First-principles data

Pd6PtCu5 (space group Cmmm) by r²SCAN -> principal component of the electric field gradient at the platinum site 5.50 ×10²¹ V/m², η_Q(Pt) 0.45
NbMoIr2 (space group P4/mmm) by r²SCAN -> principal component of the electric field gradient at the molybdenum site 1.00 ×10²¹ V/m², Mo quadrupolar coupling constant C_Q (absolute value) 0.532 MHz, max. NQR freq. (Mo) 0.160 MHz, principal component of the electric field gradient at the iridium site 3.27 ×10²¹ V/m², η_Q(Ir) 0.64
CuIr2Nb (space group I4/mmm) by r²SCAN -> principal component of the electric field gradient at the iridium site 14.6 ×10²¹ V/m², η_Q(Ir) 0.00
RuIrTe4 (space group P2/m) by r²SCAN -> principal component of the electric field gradient at the iridium site -9.94 ×10²¹ V/m², η_Q(Ir) 0.62
Zn6Au3La2 (space group P-62m) by r²SCAN -> principal component of the electric field gradient at the gold site 29.3 ×10²¹ V/m², η_Q(Au) 0.11
ordered Mg0.5Zn0.5Ir (space group C2/m) by r²SCAN -> principal component of the electric field gradient at the iridium site 5.52 ×10²¹ V/m², η_Q(Ir) 0.13
YThOsGa (space group Amm2) by r²SCAN -> principal component of the electric field gradient at the thorium site -20.2 ×10²¹ V/m², η_Q(Th) 0.89, Th quadrupolar coupling constant C_Q (absolute value) 1521 MHz, max. NQR freq. (Th) 409 MHz
Tl3HgNa4 (space group P-4m2) by r²SCAN -> principal component of the electric field gradient at the mercury site -3.47 ×10²¹ V/m², η_Q(Hg) 0.00, Hg quadrupolar coupling constant C_Q (absolute value) 32.5 MHz, max. NQR freq. (Hg) 16.3 MHz